Calculated properties

According to r²SCAN ΔSCF, an O atom (neighbours Zn at 1.93 Å (which has 3 O), Zn at 1.94 Å (4 O), Zn at 2.01 Å (4 O), In at 2.26 Å (6 O); 3.41 Å from the defect) at an O vacancy holding one H (charge -1; as H on metal; the missing O was bonded to 2 Ga and 1 Zn; nearest metals Ga at 1.8 Å, Ga at 1.9 Å, Zn at 2.4 Å, Zn at 3.1 Å and Zn at 3.3 Å) in low-density amorphous InGaZnO4 (5.24 g/cm³) (remark: not checked against measurements; a learned potential made the glass; metals trap two of the electrons, and in HSE06 such forms are almost never as stable as charge +1; without the cell's charged background, about 0.2 eV higher per unit of positive charge) has an O 1s binding energy relative to the average for oxygen in the defect-free film of 0.19 eV.

According to LAK ΔSCF on r²SCAN geometries, an O atom (of a hydroxyl; neighbours In at 2.12 Å (which has 5 O), In at 2.31 Å (6 O); H at 0.979 Å; 0.98 Å from the defect) at interstitial H (charge +1; as a hydroxyl; nearest metals In at 2.5 Å, Ga at 2.6 Å, In at 2.7 Å, In at 2.7 Å and In at 2.8 Å) in amorphous In-Ga-Zn oxide (In:Ga:Zn = 3:1:1) (remark: a learned potential made the glass; without the cell's charged background, about 0.2 eV higher per unit of positive charge) has an O 1s binding energy relative to the average for oxygen in the defect-free film of 1.59 eV.

At the PBEsol ΔSCF on r²SCAN geometries level, oxygen-site carbon complexed with aluminum-site carbon in alpha-aluminum oxide (No. 167) (charge +3, atom: O with 1 C at 1.38 Å and 2 Al at 1.91 to 2.12 Å, 1.4 Å from the defect) (remark: such values missed their lab check) shows an O 1s BE shift vs. pristine crystal of 2.58 eV.

According to r²SCAN ΔSCF, an O atom (bonded to 1 Ti at 1.92 Å and 2 Zr at 2.01 to 2.07 Å; 1.9 Å into the orthorhombic Hf0.5Zr0.5O2 from the electrode's outer plane that the polarization points away from) in a stack of orthorhombic Hf0.5Zr0.5O2 between TiN(111) electrodes with 5.6 more O per nm² (remark: atoms' shifts narrowly missed their lab check; one small model of the interface; the oxide has a head-to-head domain wall; the shift's zero is unsure by a few tenths of an eV) has an O 1s core-electron binding-energy shift ΔEb against the average of the orthorhombic Hf0.5Zr0.5O2 region 3–5.5 Å from the metal of -1.45 eV.

According to r²SCAN ΔSCF on r²SCAN+rVV10 geometries, an O atom (bonded to H and C, and to Mo of the surface; donating an H bond to O) of intact adsorbed acetylacetone (enol) on uncovered (110) face of molybdenum (coverage 0.89 per nm²) (remark: not checked against measurements) has a core-level O 1s binding-energy shift (relative to O bonded to H and C in gaseous Hacac, after adding the adsorbate-free surface's work function) of -1.30 eV, an initial-state part of the O 1s shift (relative to O bonded to H and C in gaseous Hacac, after adding the adsorbate-free surface's work function) of 1.50 eV and a final-state (screening) part of the O 1s shift (relative to O bonded to H and C in gaseous Hacac, after adding the adsorbate-free surface's work function) of -2.80 eV.

At the HSE06 ΔSCF level, an O atom (bonded to 2 Si at 1.66 Å and 1 La at 2.98 Å; 2.8 Å into the amorphous SiO2 from the Si/SiO2 interface at the channel's upper face) in a stack of La-doped HfO2/SiO2 on Si(001) (remark: atoms' shifts narrowly missed their lab check; one small model of the interface) shows an O 1s CLS (ref. mean BE inside a-SiO2 on the upper channel surface) of 0.44 eV.

According to r²SCAN ΔSCF, an O atom (bonded to 4 Ti at 2.00 to 2.31 Å; 0.3 Å from the defect's centre; 0.3 Å into the electrode from the electrode's outer plane) at an N vacancy (in the electrode's outer plane) in a stack of monoclinic HfO2(010) sandwiched between TiN(001) electrodes with an excess of 7.5 O atoms/nm² (remark: atoms' shifts narrowly missed their lab check; one small model of the interface; includes a wider rearrangement of the stack; atoms move off their sites; the shift's zero is unsure by a few tenths of an eV; includes this model's interface dipole) has a ΔEB(O 1s) with respect to the mean EB 3 to 5.5 Å from the metal in monoclinic HfO2(010) without the defect of -0.43 eV.

According to r²SCAN ΔSCF on r²SCAN+rVV10 geometries, an O atom (bonded to 2 O) of intact adsorbed O3 on clean (110)-oriented NiAl surface (coverage 1.08 per nm²) (remark: not checked against measurements; at best metastable, as a reacted form is lower) has a core-level O 1s binding-energy shift (relative to O bonded to 2 O in gaseous O3, after adding the adsorbate-free surface's work function) of -10.42 eV, an initial-state part of the O 1s shift (relative to O bonded to 2 O in gaseous O3, after adding the adsorbate-free surface's work function) of -4.93 eV and a final-state (screening) part of the O 1s shift (relative to O bonded to 2 O in gaseous O3, after adding the adsorbate-free surface's work function) of -5.49 eV.

At the HSE06 ΔSCF level, the mean line of the regular O atoms inside the amorphous SiO2 in a stack of amorphous SiO2 on rutile SnO2(101) (remark: one small model of the interface; includes this model's interface dipole) shows a core-level O 1s binding-energy shift (relative to the mean line inside the rutile SnO2) of 1.06 eV.

According to r²SCAN ΔSCF, an O atom (neighbours Ga at 2.01 Å (which has 6 O), In at 2.17 Å (6 O), Zn at 2.22 Å (5 O), In at 2.26 Å (5 O)) in amorphous In-Ga-Zn-O (In:Ga:Zn = 2:1:2) (defect-free, quenched sample 4) (remark: not checked against measurements; a learned potential made the glass) has an O 1s binding energy relative to the average for oxygen in the defect-free film of -0.29 eV.

At the r²SCAN ΔSCF on r²SCAN+rVV10 geometries level, an O atom (in CO; bonded to C; one of 2 alike) of the adsorbed product of the step Co(C5H5)(CO)* → Co(C5H5)* + CO* (earlier: CoCp(CO)2 dissociates at its bond to CO) on bare Ru(0001) (coverage 0.99 per nm²) (remark: not checked against measurements; not fully relaxed in its magnetic state; may be in another magnetic state; the product may have lower forms) shows a core-level O 1s binding-energy shift (relative to O bonded to C in gaseous CoCp(CO)2, after adding the adsorbate-free surface's work function) of -2.22 eV, an initial-state part of the O 1s shift (relative to O bonded to C in gaseous CoCp(CO)2, after adding the adsorbate-free surface's work function) of 0.37 eV and a final-state (screening) part of the O 1s shift (relative to O bonded to C in gaseous CoCp(CO)2, after adding the adsorbate-free surface's work function) of -2.59 eV.

At the HSE06 ΔSCF on r²SCAN geometries level, an O atom (of a hydroxyl; neighbours Zn at 2.01 Å (which has 4 O), Zn at 2.23 Å (4 O), Zn at 2.32 Å (4 O), In at 2.47 Å (6 O); H at 0.989 Å; 0.99 Å from the defect) at an O vacancy holding two H (charge +2; as one H on metal and a hydroxyl; the missing O was bonded to 2 In and 2 Zn; nearest metals Zn at 1.8 Å, Zn at 2.3 Å, In at 2.5 Å, In at 2.6 Å and Zn at 2.8 Å) in amorphous ternary oxide containing indium and zinc in a mole ratio of 1 to 3 (remark: a learned potential made the glass; without the cell's charged background, about 0.2 eV higher per unit of positive charge) shows an O 1s binding energy relative to the average for oxygen in the defect-free film of 1.51 eV.

At the r²SCAN ΔSCF level, zinc-site tin complexed with oxygen-site fluorine in zincite (zinc oxide) (charge +1, atom: O with 3 Zn at 1.99 to 2.03 Å and 1 Sn at 2.09 Å, 2.1 Å from the defect) (remark: such values missed their lab check) shows an O 1s BE shift vs. pristine crystal of 0.60 eV, an initial-state O 1s binding-energy shift with respect to the pristine crystal of 0.81 eV and a core-hole screening component of the oxygen 1s XPS chemical shift vs. the defect-free crystal of -0.21 eV.

At the r²SCAN ΔSCF level, an O atom (neighbours In at 2.10 Å (which has 5 O), In at 2.13 Å (5 O), In at 2.14 Å (5 O), Zn at 2.41 Å (5 O); 2.88 Å from the defect) at an O vacancy holding one H (charge +1; as H on metal; the missing O was bonded to 4 In; nearest metals In at 2.0 Å, In at 2.2 Å, In at 2.8 Å, In at 3.0 Å and In at 3.6 Å) in amorphous ternary oxide containing indium and zinc in a mole ratio of 5 to 1 (remark: not checked against measurements; a learned potential made the glass; without the cell's charged background, about 0.2 eV higher per unit of positive charge) shows an O 1s binding energy relative to the average for oxygen in the defect-free film of 0.13 eV.

At the LAK ΔSCF on r²SCAN geometries level, an O atom (neighbours Ga at 1.90 Å (which has 4 O), In at 2.11 Å (5 O), In at 2.25 Å (6 O), In at 2.33 Å (6 O)) in amorphous ternary oxide containing indium and gallium in a mole ratio of 3 to 1 (defect-free, quenched sample 3) (remark: not checked against measurements; a learned potential made the glass) shows an O 1s binding energy relative to the average for oxygen in the defect-free film of 0.49 eV.

According to HSE06 ΔSCF on r²SCAN+rVV10 geometries, an O atom (bonded to Mo, and to Ge of the surface) of intact adsorbed MoO2Cl2 on bare (100)-oriented germanium surface with asymmetric dimers in a primitive (2×2) pattern (coverage 0.78 per nm²) (remark: not checked against measurements; less sure, as electrons probably drifted into a level that the hole pulls down) has a ΔEB(O 1s) relative to Mo-bonded O in MoO2Cl2 gas of -2.91 eV.

At the r²SCAN ΔSCF on HSE06 geometries level, an O atom (bonded to 1 Al at 1.74 Å, 1 Ga at 1.85 Å and 1 Zn at 2.01 Å; 4.0 Å from the defect's centre; 1.1 Å into the amorphous InGa3Zn2O8 from the interface) at an O vacancy with added 2 H (charge +4; 1.1 Å into the amorphous Al2O3 from the interface) in a stack of a-Al2O3/a-InGa3Zn2O8 stack (remark: atoms' shifts narrowly missed their lab check; one small model of the interface; includes a wider rearrangement of the stack; atoms move off their sites; the passivant doesn't stay bonded at the defect) shows an O 1s chemical shift relative to the same atom in the absence of the defect of 1.10 eV.

At the r²SCAN ΔSCF level, an O atom (neighbours Zn at 1.88 Å (which has 3 O), Ga at 1.97 Å (4 O), Zn at 2.04 Å (4 O), Zn at 2.07 Å (4 O); 2.38 Å from the defect) at an O vacancy (charge +2; the missing O was bonded to 1 Ga and 3 Zn; nearest metals Ga at 2.1 Å, Zn at 2.4 Å, Zn at 2.4 Å, Zn at 2.6 Å and Zn at 2.9 Å) in amorphous In-Ga-Zn-O (In:Ga:Zn = 1:3:6) (remark: not checked against measurements; a learned potential made the glass; includes a lasting rearrangement of the glass; without the cell's charged background, about 0.2 eV higher per unit of positive charge) shows an O 1s binding energy relative to the average for oxygen in the defect-free film of 0.69 eV.

At the r²SCAN ΔSCF level, indium-site zirconium in cubic indium(III) oxide (charge +1, on the In site with 6 O at 2.13 to 2.23 Å, atom: O with 1 Zr at 2.10 Å and 3 In at 2.19 to 2.30 Å, 2.1 Å from the defect) (remark: such values missed their lab check) shows an O 1s BE shift vs. pristine crystal of 0.58 eV, an initial-state O 1s binding-energy shift with respect to the pristine crystal of 0.53 eV and a core-hole screening component of the oxygen 1s XPS chemical shift vs. the defect-free crystal of 0.05 eV.

At the HSE06 ΔSCF on r²SCAN geometries level, germanium-site yttrium in rutile germania (No. 136) (charge -1, atom: O with 2 Ge at 1.82 Å and 1 Y at 2.13 Å, 2.1 Å from the defect) (remark: such values missed their lab check) shows an O 1s BE shift vs. pristine crystal of -1.11 eV.

According to HSE06 ΔSCF on r²SCAN geometries, an O atom (neighbours Ga at 1.92 Å (which has 4 O), Ga at 1.93 Å (6 O), In at 2.23 Å (4 O), In at 2.62 Å (7 O); 2.34 Å from the defect) at an O vacancy (charge 0; the missing O was bonded to 2 In and 1 Ga; nearest metals In at 1.5 Å, In at 1.8 Å, Ga at 1.9 Å, Ga at 3.5 Å and In at 3.6 Å) in amorphous ternary oxide containing indium and gallium in a mole ratio of 2 to 1 (remark: not checked against measurements; a learned potential made the glass) has an O 1s binding energy relative to the average for oxygen in the defect-free film of -0.30 eV.

According to r²SCAN ΔSCF on HSE06 geometries, an O atom (bonded to 4 Al at 1.86 to 2.07 Å; 2.8 Å from the defect's centre; 3.8 Å into the amorphous Al2O3 from the interface at the N face (000-1) of GaN) at interstitial H (charge -1; 5.0 Å into the amorphous Al2O3 from the interface at the N face (000-1) of GaN) in a stack of Al2O3 on GaN(0001) (remark: atoms' shifts narrowly missed their lab check; one small model of the interface; the glass has partly ordered) has an O 1s core-level shift with respect to the mean binding energy in the interior of a-Al2O3 without the defect of -0.85 eV.

At the HSE06 ΔSCF level, an added O atom (bonded to 2 Si at 1.60 to 1.66 Å with an angle of 130°; 4.1 Å into the amorphous SiO2 from the interface) at interstitial O (charge -2; 4.1 Å into the amorphous SiO2 from the interface) in a stack of interface model of orthorhombic HfO2(100) on a-SiO2 (remark: atoms' shifts narrowly missed their lab check; one small model of the interface; atoms move off their sites; includes this model's interface dipole; not converged with the cell's size) shows a core-level O 1s binding-energy shift (relative to the mean line inside the orthorhombic HfO2 without the defect) of 0.05 eV.

According to HSE06 ΔSCF on r²SCAN geometries, an O atom (of a hydroxyl; neighbours Zn at 1.99 Å (which has 4 O), In at 2.19 Å (4 O), In at 2.35 Å (6 O); H at 1.010 Å; 1.01 Å from the defect) at an O vacancy holding two H (charge +2; as one H on metal and a hydroxyl; the missing O was bonded to 2 In and 1 Zn; nearest metals Zn at 1.9 Å, In at 2.0 Å, In at 2.3 Å, In at 3.2 Å and In at 3.4 Å) in amorphous ternary oxide containing indium and zinc in a mole ratio of 1 to 1 (remark: a learned potential made the glass; without the cell's charged background, about 0.2 eV higher per unit of positive charge) has an O 1s binding energy relative to the average for oxygen in the defect-free film of 1.45 eV.

According to HSE06 ΔSCF, an O atom (bonded to 2 Hf at 2.08 to 2.23 Å and 2 Zr at 2.14 to 2.27 Å; 2.6 Å from the defect's centre; 5.1 Å into the orthorhombic Hf0.5Zr0.5O2 from the interface) at an O vacancy (charge +2; 5.7 Å into the orthorhombic Hf0.5Zr0.5O2 from the interface) in a stack of interface model of orthorhombic Hf0.5Zr0.5O2(100) on a-SiO2 (remark: atoms' shifts narrowly missed their lab check; one small model of the interface; the alloy is an ordered stand-in; atoms move off their sites; the defect has rebonded away from its first site) has an O 1s chemical shift relative to the same atom in the absence of the defect of 0.43 eV.

According to r²SCAN ΔSCF, an O atom (neighbours Ga at 1.82 Å (which has 4 O), In at 2.11 Å (6 O), In at 2.14 Å (5 O); 3.94 Å from the defect) at interstitial H (charge -1; as H on metal; nearest metals In at 1.8 Å, Ga at 2.3 Å, Ga at 2.9 Å, In at 3.0 Å and Ga at 3.2 Å) in amorphous ternary oxide containing indium and gallium in a mole ratio of 1 to 1 (remark: not checked against measurements; a learned potential made the glass; usually not the lowest form at this charge; without the cell's charged background, about 0.2 eV higher per unit of positive charge) has an O 1s binding energy relative to the average for oxygen in the defect-free film of -0.28 eV.

At the r²SCAN ΔSCF level, F on O's site in hexagonal La2O3 (P-3m1) (charge +1, on the O site with 6 La at 2.73 Å, atom: O with 4 La at 2.31 to 2.46 Å, 5.1 Å from the defect) (remark: such values missed their lab check) shows a ΔEB(O 1s) relative to the same site in the perfect lattice of 0.21 eV, an O 1s binding energy minus its site-averaged value in the defect-free lattice of 0.34 eV, an initial-state contribution to the O 1s core-level shift relative to the same site in the perfect crystal of 0.18 eV and a ΔEB(O 1s) due to final-state effects (vs. the same site in the pristine host) of 0.03 eV.

According to PBEsol ΔSCF on r²SCAN geometries, silicon on the nitrogen site complexed with nitrogen-site oxygen in beta-silicon nitride (charge -2, on the N site with 3 Si at 1.73 to 1.74 Å, atom: O with 2 Si at 1.63 to 1.64 Å, part of the defect) (remark: such values missed their lab check) has an O 1s XPS chemical shift vs. O on the N site (q = +1) of -4.23 eV.

At the PBEsol ΔSCF on r²SCAN+rVV10 geometries level, an O atom (in C3H11HfO3Si; bonded to Si and Hf) of the adsorbed product of the step Hf-O-H* + SiMe3(NMe2) → Hf-O-SiMe3* + HNMe2 (earlier: HfCl4 binds at O-H and loses Cl as HCl, then H2O replaces the grafted group's Cl with OH, releasing HCl (three times)) on (101) face of alpha-cristobalite SiO2 carrying 4.9 hydroxyls per square nanometre as single silanols (coverage 0.61 per nm²) (remark: not checked against measurements; the product may have lower forms) shows an O 1s binding energy shift relative to O bonded to 2 H in gas-phase H2O of -3.27 eV.

At the r²SCAN ΔSCF on HSE06 geometries level, an O atom (bonded to 1 H at 0.98 Å, 1 Si at 1.67 Å and 1 Al at 1.95 Å; bonded to the added H; 1.0 Å into the amorphous Al2O3 from the interface) at an O vacancy with added H (charge +3; 1.9 Å into the amorphous Al2O3 from the interface) in a stack of amorphous Al2O3 on amorphous SiO2 (remark: atoms' shifts narrowly missed their lab check; one small model of the interface; includes a wider rearrangement of the stack; atoms move off their sites; the passivant doesn't stay bonded at the defect) shows an O 1s chemical shift relative to the same atom in the absence of the defect of 2.99 eV.

At the HSE06 ΔSCF on r²SCAN geometries level, nitrogen-site sulfur complexed with nitrogen-site oxygen in wurtzite aluminum nitride (charge 0, atom: O with 3 Al at 1.76 to 1.88 Å, part of the defect) (remark: such values missed their lab check) shows an O 1s XPS chemical shift vs. O on the N site (q = +1) of -2.78 eV.

At the r²SCAN ΔSCF level, an oxygen monovacancy complexed with hafnium-site silicon in monoclinic hafnia (charge 0, on the O site with 3 Hf at 2.04 to 2.14 Å, atom: O with 1 Si at 1.70 Å and 2 Hf at 2.11 to 2.20 Å, 1.7 Å from the defect) (remark: such values missed their lab check) shows a ΔEB(O 1s) relative to the same site in the perfect lattice of 0.51 eV, an O 1s binding energy minus its site-averaged value in the defect-free lattice of 0.27 eV, an initial-state contribution to the O 1s core-level shift relative to the same site in the perfect crystal of 0.37 eV and a ΔEB(O 1s) due to final-state effects (vs. the same site in the pristine host) of 0.14 eV.